Simulation summary

crystal	symmetry	functional	max. atomic moment [μB]	saturation magnetization [T]	energy of the lowest non-ferromagnetic order relative to the ferromagnetic state [meV per magnetic atom]
Ca2Mn3Sb2O12	P312	r2SCAN	4.01	0.00	-50.9